First-principles data

- hydroxylated wurtzite ZnO(0001) (5.6 bridging OH/nm²), surface Zn atom (bonded to 4 O, and to F of the adsorbate; 1.2 Å below the adsorbate-free surface's top heavy atom) beside intact adsorbed BF3, θ = 0.92 nm⁻²: r²SCAN on r²SCAN+rVV10 geometries (remark: the slab has an unscreened polarization field; a bond of the surface opens) ground-state QTAIM charge of Zn 1.35 e, QTAIM charge of Zn in the presence of the core hole, including the hole's charge 1.93 e